HfC (space group Fm-3m), Ag migration by the vacancy mechanism, on Hf's site, paired with a vacancy of Hf by PBEsol on r²SCAN geometries (remark: not checked against measurements) -> E_b(solute–vacancy), with E_b > 0 for attraction 3.56 eV
Si₂Zr (space group Cmcm), mode I cleavage on (100), C49 phase with c < a < b, cleaved so that one atomic plane's atoms go partly to each side, leaving 1 Zr and 1 Si per cell on top of one surface and 1 Zr and 3 Si per cell on the other by r2SCAN (remark: r2SCAN probably overstates the clean faces' magnetism; this cut was chosen for its relaxed work, and a flat one may break fewer bonds) -> cleavage stress σ at an opening of 1.4 Å (unrelaxed) 15.9 GPa, cleavage stress σ at an opening of 1.9 Å (unrelaxed) 9.89 GPa, cleavage stress σ at an opening of 2.6 Å (unrelaxed) 3.75 GPa, cleavage stress σ at an opening of 3.6 Å (unrelaxed) 1.55 GPa
isolated Ni(ads) at step B (triangular microfacet) of Rh(111) by r²SCAN+rVV10 (remark: this method missed its lab check on barriers; the slab's magnetism may be an artefact) -> upper-terrace diffusion barrier (hopping) 0.181 eV, step-edge diffusion barrier (hopping along the step's foot) 0.445 eV, E_hop for descent over the step (from the upper edge) 0.643 eV, saddle-point energy for hopping down the step relative to the terrace-diffusion saddle point 0.490 eV, E_a for step descent by exchange (initial state at the upper step edge) 0.475 eV, Schwoebel barrier for exchange at the step edge (descent saddle less terrace saddle) 0.322 eV
amorphous 1:4:1 indium-gallium-zinc oxide, Ga atom (with a share of the trapped electrons; neighbours O at 1.90, 1.95 and 1.97 Å; nearest metal Ga at 2.46 Å; 1.67 Å from the defect) at an O vacancy (charge 0; the missing O was bonded to 3 Ga; nearest metals Ga at 1.4 Å, Ga at 1.7 Å, Ga at 2.0 Å, Ga at 3.3 Å and Ga at 3.7 Å) by r²SCAN ΔSCF (remark: not checked against measurements; a learned potential made the glass; includes a lasting rearrangement of the glass) -> Ga 2p XPS binding energy shift vs. the mean over Ga atoms in the defect-free film 0.15 eV
one C adatom on a single-layer h-BN sheet by rev-vdW-DF2 (remark: the same calculation in r2SCAN+rVV10 missed its lab check on barriers; the adatom is metastable, as it's lower once it enters or rearranges the surface; assumes that the spin changes freely along the path) -> lowest hopping diffusion barrier 0.417 eV
clean Si₀.₅Ge₀.₅(100)-p(2×2) with buckled dimers, etch step (*Ge)2(*SiF)GeF → (*Ge)2GeF2 + *Si (F moving from its neighbour; once the site has reacted with 1 F2), supercell cross-section 1.22 nm² by r²SCAN+rVV10 (remark: one random arrangement of the alloy; so low a frequency is only rough) -> lower bound on the imaginary frequency of the transition state 123 cm⁻¹
solid Y(hfac)3(C4H6N2)2 (C4H6N2 has SMILES Cn1ccnc1), molecular crystal, space group C2/c, 2 formula units per primitive cell, hypothetical packing copied from the Dy analogue, an ordered model of a disordered crystal by rev-vdW-DF2 (remark: this method missed its lab check on differences between like compounds; melting and decomposition are ignored; this method overstates metal-organics' vapor pressures, on average over tenfold; a very soft mode may overstate the entropy and pressure; this functional's sublimation energies depend on the pseudopotentials) -> common logarithm of the equilibrium vapor pressure in Pa at 25 °C -4.6, common logarithm of the equilibrium vapor pressure in Pa at 75 °C -0.6, common logarithm of the equilibrium vapor pressure in Pa at 125 °C 2.3, common logarithm of the equilibrium vapor pressure in Pa at 175 °C 4.6, sublimation point at 1 Torr 394 K
amorphous 3:1:1 indium-gallium-zinc oxide, Zn atom (bonded to 4 O; 3.66 Å from the defect) at interstitial H (charge -1; as H on metal; nearest metals Zn at 1.6 Å, In at 2.3 Å, In at 2.6 Å, Zn at 3.7 Å and Ga at 3.7 Å) by LAK on r²SCAN geometries (remark: such values missed their lab check; a learned potential made the glass; usually not the lowest form at this charge; includes a lasting rearrangement of the glass) -> nuclear quadrupole coupling constant C_Q of ⁶⁷Zn -31.5 MHz
gaseous BMe2(acac), name: (acetylacetonato)dimethylborane by CCSD(T)//ωB97X-D3(BJ) (remark: not checked against measurements) -> vertical ionization potential 8.79 eV, adiabatic ionization energy 8.11 eV, VEA 0.20 eV, adiabatic electron affinity 0.62 eV, vertical electron detachment energy of the anion 0.83 eV
interstitial F near the interface of amorphous Al2O3 on amorphous InGaZnO4, 6.3 Å into the amorphous InGaZnO4 from interface 2, bonded to 2 In at charge +1, bonded to 2 In + 1 Zn at charge -1 by HSE06 (remark: one site in one model; a metastable level; includes a wider rearrangement of the stack; the defect moves or rebonds away from this site; not converged with the cell's size; its depth differs with its charge; this method missed its lab check; includes rebonding) -> E − E_V of amorphous InGaZnO₄ for the vertical 0 → -1 transition 2.99 eV, Franck-Condon relaxation energy in charge state -1 after the vertical transition from 0 2.21 eV, configuration-coordinate difference ΔQ between the 0 and -1 charge states 25.9 amu^½ Å
step CH₃CH₂I* → CH₂CH₂I* + H* on TMM-precovered Ru(0001) (2.9 TMM/nm²), 1.02 nm² cell, tmm: trimethylenemethane by r²SCAN+rVV10//rev-vdW-DF2 (remark: the same calculation in rev-vdW-DF2 missed its lab check on clean surfaces' barriers; further bonds break past the saddle) -> E_a from the adsorbed reactant 0.72 eV, apparent activation barrier, referenced to the gas-phase reactant 0.32 eV
BAs (space group F-43m), Fe on B's site at the As core of the 30° Shockley partial, Burgers vector 1/6⟨112⟩, line along ⟨110⟩, glide plane (111), core structure: glide set, with its core atoms paired along the line, one defect per 13.5 Å of line by HSE06 on r²SCAN geometries (remark: the same calculation in r2SCAN missed its lab check in Si; the core shifts or is rebuilt, so it depends on the defects' spacing; includes the potential of a charged line, which depends on the cell) -> dislocation binding energy for a Fermi level 0.12 eV above the valence band maximum, positive if attractive 1.27 eV, dislocation binding energy for a Fermi level 1.16 eV above the valence band maximum, positive if attractive 1.63 eV
Ni (space group Fm3̄m), free-standing (110) slab, 1.1 nm thick,, 9-layer slab by r²SCAN on rescaled PBEsol geometries -> g(E_F), electronic density of states per atom at the Fermi level 1.01 states/(eV atom)
gaseous WCl5(NiPr2)⁺, doublet, cation of: pentachloro(diisopropylamido)tungsten by ωB97X-D3(BJ) (remark: the ion is at best metastable) -> vibrational zero-point energy 5.584 eV
hexagonal La₂O₃, Ni(La), charge +1, spin 2, about Cs symmetry, nucleus: La with 7 O at 2.35 to 2.79 Å, 3.93 Å from the atom with the most spin, mean of 2 alike by PBEsol on HSE06 geometries (remark: a lower, rearranged state exists) -> integrated spin magnetization in the atom's Voronoi volume 0.008 electrons
the aqueous oxidation of the Si-Si bond of Si(OH)2-Si on an edge of a ten-atom cage cut from silicon and capped with H, as on a (100) face (a cluster model of silicon) by H2O2 with HF, 3 further explicit waters, etchant at 1 mol/L, its parts already together, multistep oxidation by LC-ωPBE-D3(BJ)/SMD//B3LYP-D4 (remark: this method missed its lab check) -> ΔG_RC relative to isolated reactants (T = 25 °C) 8.7 kJ mol⁻¹, G(adduct intermediate) − G(separated reactants) at 25 °C 68.7 kJ mol⁻¹, TS2 free energy at 25 °C referenced to infinitely separated reactants (Si-O bond making, Si-Si and O-O bond breaking, 2 H transfers) 102.5 kJ mol⁻¹, ΔG_PC relative to isolated reactants (T = 25 °C) -503.0 kJ mol⁻¹
indium gallium oxide (amorphous, 3 In per 1 Ga), In atom (bonded to 5 O; 2.68 Å from the defect) at interstitial H (charge +1; as a hydroxyl; nearest metals In at 2.7 Å, In at 2.7 Å, In at 2.8 Å, Ga at 3.1 Å and In at 3.5 Å) by LAK on r²SCAN geometries (remark: such values missed their lab check, which had only other elements; a learned potential made the glass) -> ¹¹⁵In quadrupolar coupling constant C_Q 120 MHz
a single Mn adatom on bare GaN(10-10) by transition-state theory on r²SCAN+rVV10 (remark: this method missed its lab check on barriers; the adatom is metastable, as it's lower once it enters or rearranges the surface; the prefactor is assumed, and may be tenfold off) -> hop frequency per pathway in the second easiest direction at 25 °C 6.2e-13 s⁻¹
polar orthorhombic HfO₂ (space group Pca2₁), Hᵢ–Ta(Hf) complex, charge -1, spin 1/2, about C1 symmetry, nucleus: O with 1 Ta at 2.13 Å and 3 Hf at 2.19 to 2.25 Å, 2.13 Å from the atom with the most spin by HSE06 (remark: the electron may be partly the host's own) -> ¹⁷O A-tensor eigenvalue of smallest magnitude 4.22 MHz, ¹⁷O A-tensor eigenvalue of intermediate magnitude 5.85 MHz, ¹⁷O A-tensor eigenvalue of largest magnitude -7.99 MHz, core-polarization contribution to the ¹⁷O isotropic hyperfine coupling constant 1.83 MHz
AlN, Co(Al), charge -1, spin 3/2, about C3v symmetry, nucleus: Al with 4 N at 1.89 Å, 4.99 Å from the atom with the most spin by HSE06 -> ²⁷Al quadrupolar coupling constant 0.54 MHz, integrated spin magnetization in the atom's Voronoi volume 0.001 electrons, p-projected spin magnetization within the atom's PAW sphere 0.001 electrons
gallium zinc oxide (amorphous, 1 Ga per 1 Zn), O atom (bonded to 2 Ga and 2 Zn; to 2 Ga and 1 Zn without the defect; 3.46 Å from the defect) at an O vacancy holding one H (charge -1; as H on metal; the missing O was bonded to 2 Ga and 1 Zn; nearest metals Zn at 1.7 Å, Ga at 1.7 Å, Ga at 2.1 Å, Zn at 3.4 Å and Ga at 3.5 Å) by LAK on r²SCAN geometries (remark: such values missed their lab check; a learned potential made the glass; metals trap two of the electrons; the sign means little, as η is near 1) -> oxygen-17 quadrupolar coupling C_Q -2.46 MHz
GaSb (space group F4̄3m), (111)[112̄] shear at a constant hydrostatic pressure of 4 GPa, other stress components relaxed, stress and strain relative to the hydrostatic state by r2SCAN -> volumetric strain at a shear strain of 1.4% 0.0 %, volumetric strain at a shear strain of 3.5% 0.0 %, volumetric strain at a shear strain of 7% -0.1 %, volumetric strain at a shear strain of 10.5% -0.2 %, volumetric strain at a shear strain of 14% -0.4 %, volumetric strain at a shear strain of 17.5% -0.7 %
bixbyite In₂O₃ (space group Ia3̄), V(In)–Sn(In) complex, In sites: CN = 6 to O, d_avg = 2.18 Å, and CN = 6 to O, d_avg = 2.19 Å, M = 1 μB (q = -1), 0 μB (q = -2), metastable at q = -2 by r2SCAN (remark: one charge is never the lowest (negative U); such values missed their lab check) -> Franck–Condon relaxation energy in charge state -1 after a vertical transition from charge state -2 0.48 eV, electron–phonon coupling strength (Huang–Rhys factor) in charge state -1, from the geometry of charge state -2 12, effective vibrational energy ħΩ of the charge -1 state along the -1/-2 configuration coordinate 28 meV, Franck–Condon relaxation energy in charge state -2 after a vertical transition from charge state -1 0.68 eV, electron–phonon coupling strength (Huang–Rhys factor) in charge state -2, from the geometry of charge state -1 16, effective vibrational energy ħΩ of the charge -2 state along the -1/-2 configuration coordinate 36 meV
InP, Inᵢ, total magnetic moment 0 μB for q = +3 and 1 μB for q = +2 by DD-r²SCAN (remark: such values missed their lab check) -> photon energy of vertical emission on electron capture at charge +3, if radiative 0.67 eV, vertical photoionisation energy for electron release from charge state +2 1.02 eV, classical (Franck-Condon) emission energy for radiative hole capture at charge +2 0.46 eV, Franck-Condon photoionization energy for hole release from charge +3 0.81 eV
Br substituted for one Ti atom 2.2 Å below the TiN(100) surface by r²SCAN+rVV10 on rescaled rev-vdW-DF2 geometries (remark: the same calculation in rev-vdW-DF2 missed its lab check on pure metals; metastable, as a structure with a displaced host atom lies over 1 eV lower) -> substitution energy ΔE_sub (Br source: HBr gas minus 0.5 H₂, Ti sink: solid Ti) 10.93 eV, solute segregation energy (zero at the corresponding site 4.2 Å deep, negative where this site is more stable) 0.85 eV
Ge-Ge bond oxidation by aqueous H₂O₂ in wet etching of germanium (modeled as a GeH₂(GeH₃)-GeH₃ cluster), one-step oxidation at an etchant concentration of 1 mol/L, without further explicit waters by PBE0-D3(BJ)/SMD//B3LYP-D4 (remark: this method missed its lab check) -> ΔG_RC relative to isolated reactants (T = 25 °C) 20.7 kJ mol⁻¹, ΔG_PC relative to isolated reactants (T = 25 °C) -319.2 kJ mol⁻¹
an extra Ag atom in amorphous Ta2O5, charge +1, mean over cells by RPA on r²SCAN's orbitals (remark: not checked against measurements; a learned potential made the glass; a lower path may be missing; from 1 of 3 cells) -> change from r2SCAN in the barrier to migrate 10 Å from the lowest site 0.03 eV
amorphous In-Ga oxide (In:Ga = 1:2), O atom (bonded to 3 In at 2.10 to 2.16 Å), defect-free, quenched sample 5 by r2SCAN (remark: such values missed their lab check; a learned potential made the glass) -> oxygen-17 quadrupolar coupling C_Q 5.25 MHz, EFG tensor asymmetry 0.22
O vacancy with added H and OH near the interface of HfO2/SiO2 on Si(001), 0.1 Å into amorphous SiO₂ from interface 1, the upper Si(001) face against SiO₂ by r2SCAN (remark: one site in one model; a lower structure may be missing; not checked against measurements) -> binding energy (positive if bound) relative to a free H atom and a free OH radical (charge 0 before and after) 6.19 eV, binding energy (positive if bound) relative to a free H atom and a free OH radical (Fermi level at the VBM of Si) 6.19 eV, binding energy (positive if bound) relative to a free H atom and a free OH radical (Fermi level at mid-gap of Si) 6.19 eV, binding energy (positive if bound) relative to a free H atom and a free OH radical (Fermi level at the CBM of Si) 6.19 eV
threefold-coordinated Ga atom with one dangling bond and three As neighbours, near the interface between HfO₂ and GaAs(110), 1.0 Å into the GaAs from interface 1, the upper (110) face of GaAs against HfO2, total charge 0, reaction: Ga• + H2O → Ga-OH + H by r²SCAN + harmonic transition-state theory (remark: one path at one site in one model; the released atom ends up bonded, not free; may include a change elsewhere in the stack; only H's modes are counted; no tunnelling; not checked against measurements) -> factor by which the reverse reaction is faster with hydrogen than with deuterium at 125 °C 1.6, factor by which the reverse reaction is faster with hydrogen than with deuterium at 400 °C 1.5
gallium zinc oxide (amorphous, 2 Ga per 1 Zn), Ga atom (with a share of the trapped electrons; neighbours O at 1.86, 1.87 and 2.05 Å; nearest metal Zn at 2.40 Å; 2.12 Å from the defect) at an O vacancy with one H 2.5 Å away (charge -1; as H on metal; the missing O was bonded to 2 Ga and 2 Zn; the metals nearest to the vacant site are Zn at 1.6 Å, Ga at 2.1 Å, Ga at 2.2 Å, Zn at 2.4 Å and Ga at 3.6 Å) by r2SCAN (remark: a learned potential made the glass; metals trap two of the electrons) -> change in s-orbital occupation in the atomic sphere relative to the same atom in the defect-free structure 0.13
V_O near the a-La₂O₃/a-SiO₂ interface, a-La₂O₃ side, 2.4 Å from interface 1, site with 3 La nearest neighbors by HSE06 (remark: one site in one model; a lower structure may be missing; this method missed its lab check; includes rebonding) -> E − E_V of amorphous La₂O₃ for the vertical +2 → +1 transition 4.24 eV, Franck-Condon relaxation energy in charge state +1 after the vertical transition from +2 1.04 eV, E − E_V of amorphous La₂O₃ for the vertical +1 → +2 transition 2.14 eV, Franck-Condon relaxation energy in charge state +2 after the vertical transition from +1 1.06 eV, configuration-coordinate difference ΔQ between the +2 and +1 charge states 6.2 amu^½ Å